- electron-impact ion-pair formation from gas-phase BFBr₂ giving BBr₂⁺ and F⁻: PBE0-D3(BJ)//ωB97X-D3(BJ) (remark: not checked against measurements) thermochemical reaction threshold ΔE(0 K) 10.83 eV
- e + Rh(O)H → O + RhH+ + 2e (dissociative ionization, gas phase): CCSD(T)//ωB97X-D3(BJ) (remark: not checked against measurements; a large triples correction) thermochemical reaction threshold ΔE(0 K) 12.22 eV
- gas-phase dissociative electron attachment e⁻ + SH(OMe) → SH + OCH3⁻: B2GP-PLYP-D3(BJ)//ωB97X-D3(BJ) (remark: not checked against measurements) thermochemical reaction threshold ΔE(0 K) 0.96 eV
- dissociative electron ionization of gaseous (CuF)2 to CuF⁺, neutral CuF and 2 electrons: r2SCAN-D4//ωB97X-D3(BJ) (remark: not checked against measurements) thermochemical reaction threshold ΔE(0 K) 12.49 eV
- gas-phase ion-pair formation e⁻ + ZrMeCl → ZrMe⁺ + Cl⁻ + e⁻: PBE0-D3(BJ)//ωB97X-D3(BJ) (remark: not checked against measurements; a ground state's spin is unsure) thermochemical reaction threshold ΔE(0 K) 7.86 eV
- gas-phase dissociative ionization e⁻ + HNiPr2 → NHiPr + iPr⁺ + 2 e⁻, parent molecule: diisopropylamine: B2GP-PLYP-D3(BJ)//ωB97X-D3(BJ) (remark: this method's mean absolute error is over its lab check's limit) thermochemical reaction threshold ΔE(0 K) 10.66 eV
- the gas-phase ion-pair formation e⁻ + PF4 → PF3⁺ + F⁻ + e⁻: r2SCAN-D4//ωB97X-D3(BJ) (remark: not checked against measurements) thermochemical reaction threshold ΔE(0 K) 10.45 eV
- gas-phase dissociative ionization e⁻ + HfCl4(thf) → HfCl4⁺ + THF + 2 e⁻, thf: tetrahydrofuran: ωB97M-V//ωB97X-D3(BJ) (remark: not checked against measurements) thermochemical reaction threshold ΔE(0 K) 12.42 eV